## NbNiAs (P-62m)
MACE-MPA-0 (machine-learned potential) results
atomic volume: 14 Å³/atom

## trigonal Al3As2Sb (#156), (0001) in-plane biaxial strain of +2%
MS2 results
atomic volume: 26 Å³/atom

## trigonal AlGa2P2As (#156)
r²SCAN+D3(BJ) results
atomic volume: 21 Å³/atom

## MgCd2HgS4 (Pm)
DFT (LDA) results
atomic volume: 24 Å³/atom